Computed values

## amorphous SiO2 with 4.1×10¹⁴ OH/cm², reaction O-H* + Hf(NO3)4 → O-Hf(NO3)3* + HNO3, 1.45 nm² surface unit cell, gas-phase pressure of 10 Pa
transition-state theory on optB88-vdW//r²SCAN+rVV10 results
remark: not checked against measurements; one patch of a glass that a learned potential made; the slab has a lower form
Arrhenius activation energy for product desorption into the gas phase at 250 °C: 0.58 eV
decadic logarithm of the rate constant for release of the gaseous product from the surface in s⁻¹ at 250 °C: 12.4

## Pca21-phase ZrO2 doped with 6.25% Gd and 3.12% Ti (cation-site basis) and containing 1.56% compensating O vacancies (O-site basis), zero pressure, single Zr29Gd2TiO63 SQS realization, uniform (no nucleation or domain walls) switching through the tetragonal phase
GGA-PBEsol results
remark: the same calculation in r2SCAN+rVV10 missed its lab check; real films switch at far lower fields
intrinsic coercive field from the maximum slope of the switching path, forward: 6.4 MV/cm
backward-switching intrinsic E_c, from the steepest gradient of the energy–polarization path: 6.2 MV/cm